Calculated properties

DD-r2SCANH with spin-orbit coupling predicts that RbSn2F5 (Imm2) has a theoretical band-gap energy of 5.83 eV.
HSE06 hybrid DFT gives O2 Se1 (Pmc2₁, #26) a theoretical band-gap energy of 4.84 eV.
r2SCAN+rVV10 gives Sb1 Te1 Th1 (Immm, #71) a crystal density of 8.18 g cm⁻³, an energy relative to the most stable decomposition products of 60 meV/atom and a cohesive energy of 5.05 eV atom⁻¹.
r2SCAN meta-GGA gives F6 Li1 Nb1 (Fm3̄m, #225) a volume of 14.9 Å3/atom.
r2SCAN, of the electrons alone, at long wavelengths gives B2 O6 S1 (I4̄2d, #122) a birefringence of 0.021 and a real part of the refractive index of 1.652.
r2SCAN+rVV10 predicts that Bi1 Hg1 Sb1 Sr1 (I4/mmm, #139) has a crystal density of 8.63 g cm⁻³, an energy relative to the most stable decomposition products of 43 meV/atom, a cohesive energy of 2.57 eV atom⁻¹ and a total density of states (TDOS) at EF of 0.26 per eV per atom.
DFT (PBEsol) predicts that Ga1 Mg1 Rh2 (Fm3̄m, #225) has a compression modulus of 176 GPa.
DFT (PBE) gives Al2 Mg1 Rh1 (P4₂/mnm, #136) a theoretical band-gap energy of 0.00 eV.